r2SCAN+rVV10 run on R-3m Bi2Te3(0001) on P4/nmm WO3(001) finished: interfacial work of separation = 0.227 J/m2, d_min (film–substrate) = 3.06 angstrom, interfacial dipole energy = -1.38 eV
r²SCAN run on Zr2GeTe (space group R3m) (remark: the crystal is unstable) finished: exothermicity of the reaction with Mg(s) = 1.18 eV per Mg atom
r2SCAN+rVV10 run on face-centered cubic Ag(100) on a rhombohedral Ba2PCl(10-14) substrate (remark: this method failed a lab check: work of separation) finished: interfacial work of separation = 0.952 J/m2
r2SCAN+rVV10 with HSE06 band edges run on chalcopyrite MgGeP2(001)/tetragonal Ba3TiS5(001) finished: barrier height for holes going from the film to the substrate = 0.122 eV, barrier height for electrons going from the substrate to the film = 0.00415 eV
r2SCAN+rVV10 run on orthorhombic Cu3Sn(021) on a rhombohedral Sb(0001) substrate finished: interfacial work of separation = 0.761 J/m2, d_min (film–substrate) = 2.58 angstrom, work function difference (film minus the substrate) = 0.299 eV
r2SCAN+rVV10 run on CdBr2 on MoTe2 finished: interfacial binding energy (E_b) = 12.3 meV/Å², interlayer distance = 3.74 angstrom, interface dipole potential step = -0.0369 eV
r2SCAN+rVV10 with HSE06 band edges run on vertical MoSi2N4/Mo0.75W0.25Te2 heterostructure of monolayers finished: barrier height for electrons going from the bottom layer to the top layer = 0.0284 eV
r2SCAN+rVV10 with HSE06 band edges run on cubic CdTe(110)/tetragonal PbTiO3(100) finished: barrier height for holes going from the film to the substrate = 1.38 eV, barrier height for electrons going from the substrate to the film = -0.186 eV